Calculated properties

When RbTlAgCl3 (P21/m) is calculated with r2SCAN+rVV10, the 4p orbital population per Rb atom (occupied states) is 6.0, the barycentre of the filled part of the Rb 4p band referenced to the valence band edge E_v is -9.22 eV, the 6s orbital population per Tl atom (occupied states) is 1.9, the barycentre of the filled part of the Tl 6s band referenced to the valence band edge E_v is -3.14 eV, the 6p orbital population per Tl atom (occupied states) is 0.8 and the 4d orbital population per Ag atom (occupied states) is 9.9.
We ran r²SCAN on Ti2CuGa3 (Fmmm) and found that its 4p orbital population per Ga atom (occupied states) is 2.5 and its occupied Ga 4p band center relative to the Fermi level is -3.76 eV.
We ran r²SCAN on LaMgZn2Al (I-4m2) and found that its 5d orbital population per La atom (occupied states) is 2.6, its occupied La 5d band center relative to the Fermi level is -1.63 eV, its 4f orbital population per La atom (occupied states) is 0.1, its occupied La 4f band center relative to the Fermi level is -1.28 eV, its 3d orbital population per Zn atom (occupied states) is 9.9 and its occupied Zn 3d band center relative to the Fermi level is -7.26 eV.
When Ti12Zn3Sn (Pmmm) is calculated with r²SCAN, the 3d orbital population per Ti atom (occupied states) is 3.0, the occupied Ti 3d band center relative to the Fermi level is -1.22 eV, the 3d orbital population per Zn atom (occupied states) is 9.9, the occupied Zn 3d band center relative to the Fermi level is -7.13 eV, the 5s orbital population per Sn atom (occupied states) is 1.3 and the occupied Sn 5s band center relative to the Fermi level is -8.51 eV.
When La6Sb3AsP2 (C2/m) is calculated with r2SCAN+rVV10, the 5d orbital population per La atom (occupied states) is 1.9, the 4f orbital population per La atom (occupied states) is 0.2, the occupied La 4f band center relative to the Fermi level is -1.22 eV, the 5s orbital population per Sb atom (occupied states) is 1.5, the occupied Sb 5s band center relative to the Fermi level is -8.29 eV and the 5p orbital population per Sb atom (occupied states) is 3.8.
When Li4Cu3Cr3Te2O16 (P1) is calculated with r2SCAN+U, the 5p orbital population per Te atom (occupied states) is 1.3, the barycentre of the filled part of the Te 5p band referenced to the valence band edge E_v is -6.59 eV, the 2p orbital population per O atom (occupied states) is 5.1 and the barycentre of the filled part of the O 2p band referenced to the valence band edge E_v is -3.68 eV.
We ran r²SCAN on BiInRuO6 (P-31c) and found that its 5p orbital population per In atom (occupied states) is 0.7, its occupied In 5p band center relative to the Fermi level is -3.97 eV, its 4d orbital population per Ru atom (occupied states) is 5.5, its occupied Ru 4d band center relative to the Fermi level is -4.34 eV, its 2p orbital population per O atom (occupied states) is 4.8 and its occupied O 2p band center relative to the Fermi level is -3.09 eV.
We ran r2SCAN+U on Ra2PuO2(PO4)2 (C2/m) and found that its 6d orbital population per Pu atom (occupied states) is 1.6, its barycentre of the filled part of the Pu 6d band referenced to the valence band edge E_v is -3.90 eV, its 5f orbital population per Pu atom (occupied states) is 4.8, its barycentre of the filled part of the Pu 5f band referenced to the valence band edge E_v is -1.87 eV, its 3p orbital population per P atom (occupied states) is 1.1 and its barycentre of the filled part of the P 3p band referenced to the valence band edge E_v is -4.51 eV.
When ScTeBr (Pmmn) is calculated with r2SCAN+rVV10, the 3d orbital population per Sc atom (occupied states) is 1.6, the 5s orbital population per Te atom (occupied states) is 1.8, the barycentre of the filled part of the Te 5s band referenced to the valence band edge E_v is -10.90 eV, the 5p orbital population per Te atom (occupied states) is 4.6, the barycentre of the filled part of the Te 5p band referenced to the valence band edge E_v is -2.41 eV and the 4p orbital population per Br atom (occupied states) is 5.4.
We ran r²SCAN on K2LiV5O14·5H2O (P-1) and found that its 3p orbital population per K atom (occupied states) is 6.0, its barycentre of the filled part of the K 3p band referenced to the valence band edge E_v is -10.81 eV, its 3d orbital population per V atom (occupied states) is 2.9, its barycentre of the filled part of the V 3d band referenced to the valence band edge E_v is -3.12 eV, its 2p orbital population per O atom (occupied states) is 4.8 and its barycentre of the filled part of the O 2p band referenced to the valence band edge E_v is -2.33 eV.
We ran r2SCAN+rVV10 on BaCaPdAl (R3m) and found that its 5p orbital population per Ba atom (occupied states) is 6.0, its occupied Ba 5p band center relative to the Fermi level is -14.22 eV, its 4d orbital population per Pd atom (occupied states) is 9.5, its occupied Pd 4d band center relative to the Fermi level is -3.40 eV, its 3p orbital population per Al atom (occupied states) is 2.6 and its occupied Al 3p band center relative to the Fermi level is -2.04 eV.
We ran r²SCAN on YAgAl3 (I4mm) and found that its 4d orbital population per Y atom (occupied states) is 2.2, its occupied Y 4d band center relative to the Fermi level is -2.15 eV, its 4d orbital population per Ag atom (occupied states) is 9.7, its occupied Ag 4d band center relative to the Fermi level is -6.07 eV, its 3p orbital population per Al atom (occupied states) is 2.3 and its occupied Al 3p band center relative to the Fermi level is -3.32 eV.
We ran r²SCAN on Y6GeSi2Se3 (C2/m) and found that its 4d orbital population per Y atom (occupied states) is 2.0, its occupied Y 4d band center relative to the Fermi level is -2.54 eV, its 4s orbital population per Ge atom (occupied states) is 1.4, its occupied Ge 4s band center relative to the Fermi level is -7.84 eV, its 4p orbital population per Ge atom (occupied states) is 3.3 and its occupied Ge 4p band center relative to the Fermi level is -1.34 eV.
We ran r²SCAN on La2Pt4Al3 (Cmce) and found that its 3p orbital population per Al atom (occupied states) is 2.1 and its occupied Al 3p band center relative to the Fermi level is -3.63 eV.
We ran r²SCAN on SrPtZn2Ge (Imm2) and found that its 4p orbital population per Ge atom (occupied states) is 3.7 and its occupied Ge 4p band center relative to the Fermi level is -2.99 eV.
When RbUI2Br8 (P-1) is calculated with r2SCAN+rVV10, the 4p orbital population per Rb atom (occupied states) is 6.0, the barycentre of the filled part of the Rb 4p band referenced to the valence band edge E_v is -9.81 eV, the 6d orbital population per U atom (occupied states) is 2.5, the 5f orbital population per U atom (occupied states) is 2.8, the barycentre of the filled part of the U 5f band referenced to the valence band edge E_v is -1.05 eV and the 5p orbital population per I atom (occupied states) is 4.9.